Computed values

With r2SCAN, we obtain for P on O's site in alpha-TeO2 (space group P41212) (remark: this charge state isn't settled) a QTAIM charge of the P atom with the defect in the +3 charge state of 2.97 e and a QTAIM charge of the P atom with the defect in the +1 charge state of 2.95 e.
Calculations on non-polar orthorhombic (Pbcn) HfO2 with Sc on 12.5% of the cation sites and Mo on 6.25% of the cation sites (stress-free, one quasi-random Hf26Sc4Mo2O64 cell) with r²SCAN+rVV10 yield an effective coordination of O atoms of 2.8 and an average length of bonds to O of 2.054 angstrom.
With r²SCAN with a full core hole, we obtain for an O atom (neighbours Zn at 1.97 Å (which has 4 O), Zn at 2.03 Å (4 O), In at 2.11 Å (5 O), In at 2.31 Å (6 O); 2.23 Å from the defect) at an O vacancy (charge +2; the missing O was bonded to 2 In and 2 Zn; nearest metals Zn at 1.7 Å, In at 2.2 Å, In at 2.3 Å, Zn at 2.9 Å and Zn at 3.2 Å) in amorphous In-Zn oxide (In:Zn = 1:2) (1 eV broadening, energy scale calibrated to ZnO's measured peak) (remark: not checked against measurements; a learned potential made the glass) a peak absorption cross section at the oxygen K edge (1st peak out of 4) of 1.21 Mb, a σ_peak (O K-edge, 2nd of 4 peaks) of 0.62 Mb, an O K-edge XANES peak cross-section (peak 3 of 4) of 0.44 Mb and a σ_peak (O K-edge, peak 4 of 4) of 0.38 Mb.
Calculations on a surface Ta atom (bonded to H and 10 Ta, and to As of the adsorbate; 0.1 Å above the adsorbate-free surface's top heavy atom; one of 2 alike) beside reacted AsH3 (split into As (on Ta) and 3 × H (on Ta)) on uncovered (110) face of tantalum (surface coverage 0.81 nm⁻²) with PBEsol ΔSCF on r²SCAN+rVV10 geometries (remark: its lab check passed, but had no case like this; other products may be lower) yield a Ta 4f7/2 binding energy (referenced to the Fermi level, calibrated to one measured line) of 21.94 eV and a Ta 4f7/2 binding energy shift relative to the substrate peak of 0.37 eV.
Calculations on (001)-oriented polar orthorhombic Hf0.5Zr0.5O2 (space group Pca2_1) between short-circuited oxygen-terminated IrO2(100) electrodes (8 cation planes thick, ordered alloy, rutile IrO2 strained to fit the film, abrupt single-domain model, polarization counted from cubic fluorite, with 1/2 O removed and 1/2 F added for each outermost cation at its top interface, polarized away from the top interface, planes counted from the interface that the polarization points away from) with r²SCAN+rVV10 (remark: not checked against measurements) yield a Fermi-level density of states of cation layer 7 of 0.0028 per eV per cation and a Fermi-level density of states of cation layer 8 of 0.047 per eV per cation.
Calculations on the reaction SiCl4 → SiCl3* + Cl* (dissociative adsorption) on unpassivated Ir(111) surface (lateral cell area of 1.02 nm²) with r²SCAN+rVV10 yield a R(Si-Cl) in the transition-state geometry, bond broken of 2.55 angstrom and a lower limit of the transition-state imaginary frequency of 72 cm⁻¹.
With TASK, we obtain for S on Si's site near the interface of SiO2 on Si(001) (4.0 Å into the Si from interface 1) (remark: one site in one model; one charge is only metastable; the same calculation in HSE06 missed its lab check) an ε(+2/+1) − E_VBM, Si of -0.13 eV.
Calculations on single Si atom on free-standing h-BN (monolayer), divacancy with r²SCAN+rVV10 (remark: barely checked against measurements; bonds of the sheet break open) yield a deepest-site energy referenced to an adatom on the defect-free sheet of -8.60 eV.
Calculations on a short-circuited W(110)/ZrO2(001)/W(110) capacitor with a polar Pca2_1 film (8 cation planes thick, bcc W strained to fit the film, abrupt single-domain model, polarization counted from cubic fluorite, with 1/2 O removed for each outermost cation at its top interface, polarized away from the top interface, at the interface that the polarization points away from) with r²SCAN+rVV10 (remark: not checked against measurements) yield a N_contacts/A for O(film)–W(electrode) of 8.8 per nm², a minimum d(O–W) across the interface (film O, electrode W) of 2.05 angstrom, an avg. contact length, film O to electrode W of 2.15 angstrom, a N_contacts/A for Zr(film)–W(electrode) of 28.8 per nm², a minimum d(Zr–W) across the interface (film Zr, electrode W) of 2.78 angstrom and an avg. contact length, film Zr to electrode W of 3.42 angstrom.
With LAK ΔSCF on r²SCAN geometries, we obtain for a-In–Ga–Zn–O with cation ratio In:Ga:Zn = 1:4:1 (no defects) (remark: such values missed their lab check; a learned potential made the glass) a change in mean BE(O 1s) − BE(Ga 2p), quenched minus crystalline β-Ga2O3, mean of 8 quenched samples of -0.15 eV, a Δ⟨EB(O 1s) − EB(Ga 2p)⟩ relative to crystalline β-Ga2O3, minimum of 8 quenched samples of -0.23 eV, a shift in mean EB(O 1s) − EB(Ga 2p) with respect to crystalline β-Ga2O3, largest of 8 quenched samples of -0.07 eV, a 1σ dispersion over 8 quenched configurations of the change in the site-averaged BE difference, O 1s minus Ga 2p of 0.06 eV, a change in the mean O 1s − In 3d binding-energy difference relative to crystalline In2O3, mean over 8 quenched samples of 0.26 eV and a lowest value over 8 quenched samples of the change in the mean O 1s less In 3d binding-energy difference relative to crystalline In2O3 of 0.11 eV.
Calculations on the gas-phase OA reaction Rh(hfac)(CO) + CH4 ⟶ RhH(hfac)(CH3)(CO) (hfac: hexafluoroacetylacetonate) with ωB97M-V//ωB97X-D3(BJ) (remark: this method missed its lab check on transition metals' reaction enthalpies; a species has a lower, rearranged form) yield an enthalpy change of the reaction at 298 K of -32.2 kJ mol⁻¹, a ΔG_rxn (100 °C, 1 bar) of 18.3 kJ mol⁻¹, a ΔG_rxn (200 °C, 1 bar) of 32.0 kJ mol⁻¹, a ΔG_rxn (300 °C, 1 bar) of 45.5 kJ mol⁻¹ and a ΔG_rxn (400 °C, 1 bar) of 58.7 kJ mol⁻¹.
With r2SCAN, we obtain for Fe migration by the interstitial mechanism in wurtzite ZnO (space group P63mc) (path: the lowest for long-range travel within one plane, charge +2) (remark: a rival form or path lies close; the supercell may bias an open shell's anisotropy; not checked against measurements) a lowest principal value of the elastic dipole difference, saddle point minus orientation-averaged ground state (positive = expansive) of 1.0 eV, a middle principal value of the elastic dipole difference between the transition state and the orientational average of the ground state, positive for expansion of 3.1 eV and a largest eigenvalue of ΔPij = Pij(saddle) − ⟨Pij(ground state)⟩ averaged over orientations (positive for lattice expansion) of 4.0 eV.
Calculations on the etch step (*O)SiF3 + Cl2(g) → *OCl + SiClF3(g) (Cl2 breaking the last Si-O back bond; once the site has reacted with 2 HF) on amorphous SiO2 film surface carrying 4.1 fluorine atoms per nm² (initial first coordination shell of one Si: F at 1.56, 1.57, 1.57 Å and O at 1.60 Å, in-plane cell area 1.45 nm²) with HSE06-D3(BJ)//r²SCAN+rVV10 (remark: r2SCAN+rVV10 missed its lab check on barriers; a lower path may exist; one patch of a glass that a learned potential made; one site of one small amorphous model; the surface is metastable, as it has a lower form) yield an E(TS) − E(adsorbed state) of 3.30 eV, a ΔETS (relative to the separated reactants) of 3.08 eV, an energy barrier of the back reaction from the adsorbed products of 1.57 eV and a maximum energy climb along the path through desorption, from any state to a later one of 3.30 eV.
Calculations on Sb on N's site in wurtzite AlN (space group P63mc) (charge +3, spin 3/2, about C3v symmetry, nucleus: Al with 4 N at 1.84 to 1.96 Å and 1 Al at 2.55 Å, 4.62 Å from the atom with the most spin, mean of 3 alike) with r²SCAN on HSE06 geometries (remark: the ground state is unsure; the isotropic part lacks core polarization) yield a ²⁷Al isotropic hyperfine coupling constant of 4.29 MHz and a ²⁷Al anisotropic hyperfine constant b (A∥ = a + 2b) of 1.02 MHz.
With DD-PBE0 on HSE06 geometries, we obtain for the point defect Cu_Ge in Ge-I (at the measured lattice, charge -1, spin 1, about C3v symmetry, nucleus: Ge with 4 Ge at 2.45 Å, 6.2 Å from the atom with the most spin, mean of 3 alike) (remark: the ground state is unsure; probably depends on the cell's size; sensitive to the k-mesh) a net spin within the atom's Voronoi cell of 0.019 electrons.
With r²SCAN on r²SCAN+rVV10 geometries, we obtain for the reaction Ge-O + NH3 → Ge-NH2 + H-O of one molecule with one Ge-O bond in amorphous-phase GeO2 (one chosen typical bond, 1.76 Å, Ge under attack bonded to O at 1.76, 1.76, 1.76, 1.77 Å, leaving O with 2 Ge inclined 126° to the bond) (remark: not checked against measurements; a learned potential made the glass; other bonds change too; includes a lasting rearrangement of the glass) a reactant complex energy with respect to the isolated molecule and the empty glass of -0.91 eV.
With optB86b-vdW on r²SCAN geometries, we obtain for Be dissolved in hexagonal Ru (space group P6_3/mmc) (remark: the same calculation in r2SCAN missed its lab check on differences between solutes) an activation energy for vacancy-mediated diffusion at equilibrium, referenced to the most stable site of 4.33 eV.
With HSE06 on r²SCAN geometries, we obtain for a Zn atom (bonded to 4 O; 3.56 Å from the defect) at an O vacancy holding two H (charge 0; as two H on metals; the missing O was bonded to 4 Zn; nearest metals Zn at 1.7 Å, Zn at 2.0 Å, Zn at 2.5 Å, Zn at 3.1 Å and Zn at 3.4 Å) in amorphous indium-zinc oxide (1:3 In:Zn) (remark: such values missed their lab check; a learned potential made the glass; includes a lasting rearrangement of the glass) an electric quadrupole interaction constant C_Q(⁶⁷Zn) of -18.8 MHz.
Calculations on an O atom (bonded to 1 H at 0.96 Å and 1 Ge at 1.74 Å with an angle of 117°; bonded to the added H; 1.9 Å into the amorphous GeO2 from the interface) at interstitial H (charge 0; spin moment 1 μB; 2.4 Å into the amorphous GeO2 from the interface) in a stack of GeO2 on Ge(001) with r²SCAN ΔSCF on HSE06 geometries (remark: atoms' shifts narrowly missed their lab check; one small model of the interface; the mean of any spin-split line; the H stays a proton, with its electrons on the stack's own atoms) yield a change in the same atom's O 1s binding energy on introducing the defect of 1.15 eV.
Calculations on the gas-phase dissociative electron attachment e⁻ + MoCl5(OSiMe3) → MoCl5 + OSiMe3⁻ with ωB97M-V//ωB97X-D3(BJ) (remark: not checked against measurements; far from the other functionals) yield a thermochemical threshold Eth(0 K) of -0.59 eV.
With HISS, we obtain for O_i in a-In-Ga-Zn-O (In:Ga:Zn = 3:2:1) (at a site where it rests at charge 0 as a peroxide ion, with O bonded to In at 2.28 Å, In at 2.43 Å, In at 2.49 Å, and O bonded to In at 2.14 Å, In at 2.20 Å, In at 2.43 Å, Fermi level at the conduction band minimum, against ½O2) (remark: a learned potential made the glass; not checked against measurements, and a related check on crystals missed; a single hole may be bound too weakly; one site in one model; a lower form of another sort isn't counted) an E^f (q = -1) of -0.50 eV.
With r²SCAN with half a core hole, we obtain for an O atom (of a hydroxyl; neighbours In at 2.18 Å (which has 6 O), In at 2.23 Å (5 O), In at 2.32 Å (5 O); H at 0.998 Å; 1.0 Å from the defect) at interstitial H (charge +1; as a hydroxyl; nearest metals In at 2.6 Å, Ga at 2.7 Å, In at 2.7 Å, In at 2.9 Å and In at 3.0 Å) in amorphous In-Ga-Zn oxide (In:Ga:Zn = 3:1:1) (remark: such values missed their lab check; a learned potential made the glass) an oxygen K-edge absorption threshold shift ΔE relative to the same atom in the absence of the defect of 1.99 eV and an E_centroid(with defect) − E_centroid(without defect) for the same atom's O K-edge absorption of 1.41 eV.
With r²SCAN ΔSCF, we obtain for an O atom (neighbours Ga at 1.82 Å (which has 4 O), In at 2.07 Å (5 O), In at 2.09 Å (6 O)) in amorphous indium-gallium oxide (1:1 In:Ga) (defect-free, melt-quenched sample 7) (remark: not checked against measurements; a learned potential made the glass) an oxygen 1s core-level binding energy minus its mean value in the film without defects of 0.09 eV.
With r2SCAN, we obtain for the point defect Si_B in hexagonal ZrB2 (zirconium boride) (space group P6/mmm) (Δμi ≤ 0 and vacancy E_f ≥ 0 as the only bounds on the rich limits, no limits from other compounds) (remark: not checked against measurements; may not be converged with the cell's size) a heat of solution of bulk silicon at the Zr-rich limit of 0.60 eV and a heat of solution of bulk silicon at the B-rich limit of 2.20 eV.
Calculations on oxygen vacancy in 4:1:1 amorphous In-Ga-Zn oxide (In:Ga:Zn cation ratio) (174-atom cell, configuration 3) with HISS + transition-state theory with r²SCAN prefactors (remark: a learned potential made the glass; not checked against measurements) yield a log₁₀(D / cm² s⁻¹) at 100 °C for EF = E_CBM, including trapping at q = 0 of -18.2, a log₁₀(D / cm² s⁻¹) at 200 °C for EF = E_CBM, including trapping at q = 0 of -14.3, a log₁₀(D / cm² s⁻¹) at 300 °C for EF = E_CBM, including trapping at q = 0 of -11.7 and a log₁₀(D / cm² s⁻¹) at 400 °C for EF = E_CBM, including trapping at q = 0 of -9.9.
Calculations on aqueous peracetic acid with HF oxidizing the Ge-Ge bond of the germanium model cluster GeH2(OH)-GeH3 (multi-step oxidation pathway, 3 extra explicit waters, 1 mol L⁻¹ pre-associated etchant) with ωB97M-V/SMD//B3LYP-D4 (remark: this method missed its lab check; probably too high, as this functional overestimates saddles with a long O-O bond) yield an electronic energy of the second transition state relative to the separated reactants (Ge-O forms, Ge-Ge breaks, O-O breaks and 2 H transfers) of 57.0 kJ/mol.
Calculations on an O atom (bonded to 2 Ga and 1 Zn; 3.63 Å from the defect) at interstitial H (charge -1; as a hydroxyl; nearest metals Ga at 2.3 Å, Zn at 2.5 Å, Ga at 2.7 Å, Zn at 2.8 Å and Ga at 2.9 Å) in amorphous gallium-zinc oxide (2:1 Ga:Zn) with HSE06 on r²SCAN geometries (remark: such values missed their lab check; a learned potential made the glass; metals trap two of the electrons) yield an oxygen-17 quadrupolar coupling C_Q of 3.90 MHz.
With r2SCAN, we obtain for cubic AlAs (aluminum arsenide) (space group F-43m) (biaxial tension, εxx = εyy, σzz = 0, z ⊥ (111)) a change in volume when biaxially strained by 24% of 42.0 % and a change in volume when biaxially strained by 26% of 45.8 %.
Calculations on Ir diffusing by the vacancy mechanism in tetragonal intermetallic CuAl2 (space group I4/mcm) (starting from Ir_Al + V_Al, lowest-energy pair with Ir moved to the Cu site) with r2SCAN yield a local magnetic moment on Ir in the transition state of 0 Bohr magnetons, a relaxation volume ΔV_rel at the transition state of -10.9 Å³, a shortest Ir–Al separation in the transition-state geometry of 2.41 angstrom and a shortest Ir–Cu separation in the transition-state geometry of 2.51 angstrom.
Calculations on a Pca2_1 Hf0.5Zr0.5O2 (111) slab in vacuum (10 cation layers) (P ∥ c, alternating Hf/Zr planes, 4 H2O(ads) per face and 1 H⁺ moved (P+ face → P− face) per 45 Å²) with r²SCAN+rVV10 (remark: not checked against measurements) yield an average bond length d_avg of O coordinated to 3 metal atoms at the surface with negative polarization charge of 2.12 angstrom, an average net Bader charge of O with 3 cation neighbors at the P− surface of -1.32 e, an average bond length d_avg of O coordinated to 4 metal atoms at the surface with negative polarization charge of 2.17 angstrom, an average net Bader charge of O with 4 cation neighbors at the P− surface of -1.34 e, an average cation–OH bond length for 1-fold coordinated OH on the negative polar surface of 2.19 angstrom and an average Bader charge of OH coordinated to 1 cation on the negatively polarized surface of -0.69 e.
Calculations on an O atom (bonded to 3 Al at 1.73 to 1.89 Å; 2.9 Å from the defect's centre; 3.2 Å into the amorphous Al2O3 from the interface) at an O vacancy with added N (charge -1; 5.3 Å into the amorphous Al2O3 from the interface) in a stack of all-amorphous Al2O3-on-In3GaZn2O8 stack with HSE06 ΔSCF (remark: atoms' shifts narrowly missed their lab check; one small model of the interface) yield an O 1s binding energy shift relative to the average inside the defect-free amorphous Al2O3 of -0.75 eV.
With r²SCAN on r²SCAN+rVV10 geometries, we obtain for a surface Ti atom (bonded to 5 N, and to Ga of the adsorbate; 0.1 Å below the adsorbate-free surface's top heavy atom) beside the adsorbed product of the step GaEt3 → GaEt2* + Et* on bare TiN (100) substrate (surface coverage 0.86 nm⁻²) (remark: the product may have lower forms) a net Bader charge of the titanium atom in the ground state of 1.70 e and a Ti Bader charge (core-hole state, incl. hole charge) of 1.33 e.